Formula; Case; Theory; Remark; Result
reaction Ru(PhEt)(chd)* + O* → Ru(cyclo[C(CHCH3)CHCHCHCHCH])(chd)* + OH* on Ru(0001) precovered with 7.5 O per nm²; 1.59 nm² cell, PhEt: ethylbenzene, chd: 1,3-cyclohexadiene; harmonic transition-state theory on RPBE//rev-vdW-DF2; may be too fast, as any rise to the separated fragments isn't counted; "log10 of the forward rate constant in s⁻¹ (200 °C, per site at unit coverages) 8.7; log10 of the forward rate constant in s⁻¹ (300 °C, per site at unit coverages) 9.6; log10 of the forward rate constant in s⁻¹ (400 °C, per site at unit coverages) 10.3"
dissociation of adsorbed C2 into 2 C adatoms on Mo(321); -; harmonic transition-state theory on optB88-vdW//rev-vdW-DF2; the same calculation in rev-vdW-DF2 missed its lab check on barriers; "log10 of the forward rate constant in s⁻¹ (200 °C) -3.9; log10 of the forward rate constant in s⁻¹ (300 °C) -0.9; log10 of the forward rate constant in s⁻¹ (400 °C) 1.2; log10 of the backward rate constant in s⁻¹ (300 °C, per site at unit coverages) 1.7"
elementary step CH₃CHC* → CH₂CHC* + H* on the Ni-terminated (100) surface of δ-Ni₂Si (axes b < a < c); -; harmonic transition-state theory on RPBE//rev-vdW-DF2; -; "log10 of the forward rate constant in s⁻¹ (200 °C) 1.4; log10 of the forward rate constant in s⁻¹ (300 °C) 3.3; log10 of the forward rate constant in s⁻¹ (400 °C) 4.7; log10 of the backward rate constant in s⁻¹ (300 °C, per site at unit coverages) 6.5"
SiH₂F₂* → SiH₂F* + F* on the Si-terminated Mo₃Si(110) surface; -; harmonic transition-state theory on RPBE//rev-vdW-DF2; -; "log10 of the forward rate constant in s⁻¹ (200 °C) 5.2; log10 of the forward rate constant in s⁻¹ (300 °C) 6.5; log10 of the forward rate constant in s⁻¹ (400 °C) 7.5; log10 of the backward rate constant in s⁻¹ (300 °C, per site at unit coverages) 9.4; log10 of the reaction probability per collision from the gas (300 °C) -3.3"
reaction Al(hfac)* → Al* + hfac* on Ir(111); hfac: hexafluoroacetylacetonate; harmonic transition-state theory on r2SCAN+rVV10//rev-vdW-DF2; the same calculation in rev-vdW-DF2 missed its lab check on barriers; "log10 of the forward rate constant in s⁻¹ (200 °C) -4.7; log10 of the forward rate constant in s⁻¹ (300 °C) -1.7; log10 of the forward rate constant in s⁻¹ (400 °C) 0.5; log10 of the backward rate constant in s⁻¹ (300 °C, per site at unit coverages) 9.6"
Rh(211): Rh(CH₃C(O)CHC(CH₂)O)(CO)₂* -> Rh(CO)₂* + CH₃C(O)CHC(CH₂)O*; -; harmonic transition-state theory on RPBE//rev-vdW-DF2; an earlier saddle may be higher; "log10 of the forward rate constant in s⁻¹ (200 °C) 5.4; log10 of the forward rate constant in s⁻¹ (300 °C) 6.6; log10 of the forward rate constant in s⁻¹ (400 °C) 7.4; log10 of the backward rate constant in s⁻¹ (300 °C, per site at unit coverages) 3.8"
reaction Sc(Me-amd)(Cp)* → Sc(Me-amd)* + (Cp)* on Al/Sc-terminated Al3Sc(111); Me-amd: N,N'-dimethylacetamidinate; harmonic transition-state theory on rev-vdW-DF2; "this method missed its lab check on barriers; DFT didn't follow the whole path"; "log10 of the forward rate constant in s⁻¹ (200 °C) -1.8; log10 of the forward rate constant in s⁻¹ (300 °C) 0.8; log10 of the forward rate constant in s⁻¹ (400 °C) 2.7; log10 of the backward rate constant in s⁻¹ (300 °C, per site at unit coverages) 6.9"
bond scission in SiClI* yielding SiI* + Cl* on hexagonal MoSi₂(101̄1) terminated by Si atoms; -; harmonic transition-state theory on RPBE//rev-vdW-DF2; the surface itself rearranges; "log10 of the forward rate constant in s⁻¹ (200 °C) 9.7; log10 of the forward rate constant in s⁻¹ (300 °C) 10.1; log10 of the forward rate constant in s⁻¹ (400 °C) 10.4"
elementary step Si(CH₃)₂(CHCH₂)* → Si(CH₃)(CHCH₂)* + CH₃* on θ-CuAl₂(001) with Al termination; -; harmonic transition-state theory on optB88-vdW//rev-vdW-DF2; the same calculation in rev-vdW-DF2 missed its lab check on barriers; "log10 of the forward rate constant in s⁻¹ (200 °C) 2.0; log10 of the forward rate constant in s⁻¹ (300 °C) 3.9; log10 of the forward rate constant in s⁻¹ (400 °C) 5.3; log10 of the backward rate constant in s⁻¹ (300 °C, per site at unit coverages) 2.3"
reaction MoCp2(NH)* + H* → MoCp(NH)* + CpH* on Mo/N-terminated β-Mo2N(001); -; harmonic transition-state theory on optB88-vdW//rev-vdW-DF2; "the same calculation in rev-vdW-DF2 missed its lab check on barriers; the program warned about an electronic state; a lower path, on which other bonds change too, may exist"; "log10 of the forward rate constant in s⁻¹ (200 °C, per site at unit coverages) -1.2; log10 of the forward rate constant in s⁻¹ (300 °C, per site at unit coverages) 1.4; log10 of the forward rate constant in s⁻¹ (400 °C, per site at unit coverages) 3.3"
CH₂NH(ads) → CH₂(ads) + NH(ads) on C54-phase TiSi₂(111) with Si termination; -; harmonic transition-state theory on rev-vdW-DF2; this method missed its lab check on barriers; "log10 of the forward rate constant in s⁻¹ (200 °C) 1.4; log10 of the forward rate constant in s⁻¹ (300 °C) 3.5; log10 of the forward rate constant in s⁻¹ (400 °C) 5.0; log10 of the backward rate constant in s⁻¹ (300 °C, per site at unit coverages) 0.7; log10 of the reaction probability per collision from the gas (300 °C) -0.1"
Ir(cyclo[CCHCHCHCH])(CO)₂* → Ir(CO)₂* + cyclo[CCHCHCHCH]* on the Al/Ir-terminated IrAl(110) surface; -; harmonic transition-state theory on optB88-vdW//rev-vdW-DF2; the same calculation in rev-vdW-DF2 missed its lab check on barriers; "log10 of the forward rate constant in s⁻¹ (200 °C) 3.7; log10 of the forward rate constant in s⁻¹ (300 °C) 5.4; log10 of the forward rate constant in s⁻¹ (400 °C) 6.6; log10 of the backward rate constant in s⁻¹ (300 °C, per site at unit coverages) 8.3"